{"compound": "Al4Bi2AsSb", "space_group": "P-42m, tetragonal", "method": "rSCAN", "calculated band gap [eV]": 0.66}
{"compound": "Pt10AuAlP2", "space_group": "Pmmm, orthorhombic", "system": "+2.25% biaxial strain in the (001) plane, other dimensions held", "method": "AM05", "remark": "doubtful", "density of states within about 0.4 eV of the Fermi level [states/eV per atom]": 0.471}
{"compound": "YGe2SbS5", "system": "sheet", "method": "SCAN", "remark": "doubtful: it includes the strain energy of another functional's geometry", "formation energy [eV/atom]": -0.78}
{"compound": "MoReS3Se", "space_group": "P-6m2, hexagonal", "system": "+1% biaxial strain in the (0001) plane", "method": "PBE+D3(BJ)", "density of states within about 0.4 eV of the Fermi level [states/eV per atom]": 0.428, "energy relative to the unstrained cell [meV/atom]": 2.352, "mean in-plane stress, positive in tension [GPa]": 1.965}
{"compound": "high-temperature tetragonal NbPO5", "system": "+2.25% shear strain between [001] and [100]", "method": "PBE", "electron effective mass [m_e]": 1.69}
{"compound": "Ge5Si3", "space_group": "P3m1, trigonal", "system": "-0.8% uniaxial strain along [11-20]", "method": "PBEsol", "energy relative to the unstrained cell [meV/atom]": 0.640, "uniaxial stress, positive in tension [GPa]": -1.155}
{"compound": "Fe6GaBi", "space_group": "P-6m2", "system": "spins ferromagnetic", "method": "PBE", "magnetic moment [μB/atom]": 1.78}
{"compound": "GeSe", "system": "2D sheet, on the lattice of GeTe", "method": "LAK", "hole mass (harmonic mean over directions) [m_e]": 0.312}
{"compound": "NbRuCoAl", "space_group": "P4mm, tetragonal", "system": "-2.4% biaxial strain in the (001) plane", "method": "LDA", "density of states within about 0.2 eV of the Fermi level [states/eV per atom]": 0.873, "mean Fermi velocity [10⁵ m/s]": 2.657}
{"compound": "ZrS2", "space_group": "Pca21", "system": "-0.75% uniaxial strain along [100]", "method": "PBEsol", "lowest optical phonon at the zone centre (negative if imaginary) [cm⁻¹]": 86.87}
{"compound": "Sn2CdSeTe2", "space_group": "P3m1", "system": "on the lattice of Sn2GeSeTe2", "method": "PBE", "remark": "doubtful", "density of states within about 0.2 eV of the Fermi level [states/eV per atom]": 0.071}
{"compound": "fcc Zr", "method": "PBE", "remark": "doubtful: it includes the strain energy of another functional's geometry", "energy relative to the bcc structure [meV/atom]": -44.91}
{"compound": "Hg5Zn3S7Se", "space_group": "P3m1, trigonal", "system": "-0.5% biaxial strain in the (11-20) plane", "method": "PBE", "energy relative to the unstrained cell [meV/atom]": 0.342, "mean in-plane stress, positive in tension [GPa]": -0.404}
{"compound": "seifertite (SiO2)", "system": "at 8 GPa", "method": "BKS (force field)", "enthalpy relative to the Pa-3 structure [meV/atom]": -375.5}
{"compound": "TaNbN2", "space_group": "P3m1, trigonal", "method": "SevenNet-0 (machine-learned potential)", "volume [Å³/atom]": 13.3}
{"compound": "Ta3NbC4", "space_group": "C2/m, monoclinic", "system": "+2% biaxial strain in the (001) plane", "method": "WC", "density of states within about 0.2 eV of the Fermi level [states/eV per atom]": 0.352}
{"compound": "zinc-blende SiGe", "space_group": "F-43m, cubic", "method": "LDA", "remark": "doubtful: it includes the strain energy of another functional's geometry", "energy relative to the Pmna structure [meV/atom]": 1.970}
{"compound": "VSe2", "system": "2D sheet", "method": "CHGNet 0.3.0 (machine-learned potential)", "remark": "without LO-TO splitting", "highest zone-center phonon [cm-1]": 249}
{"compound": "PbCdSSe", "space_group": "P3m1", "method": "LDA", "volume [Å³/atom]": 30.8}
{"compound": "Cd6S2Se3Te", "space_group": "P31m, trigonal", "method": "MACE-MPA-0 (machine-learned potential)", "lowest optical phonon at the zone centre (negative if imaginary) [cm⁻¹]": 36.25}
{"compound": "YScAlN3", "space_group": "I4mm", "method": "optB86b-vdW", "electron effective mass [m_e]": 0.21}
{"compound": "cubic V3Si", "system": "+1% biaxial strain in the (001) plane", "method": "PBEsol", "density of states within about 0.2 eV of the Fermi level [states/eV per atom]": 1.466}
{"compound": "Sn4As", "space_group": "I4/mmm, tetragonal", "method": "AM05", "density of states within about 0.2 eV of the Fermi level [states/eV per atom]": 0.544}
{"compound": "Sn4SeTe7", "space_group": "P3m1", "method": "rev-vdW-DF2", "density of states within about 0.4 eV of the Fermi level [states/eV per atom]": 0.557}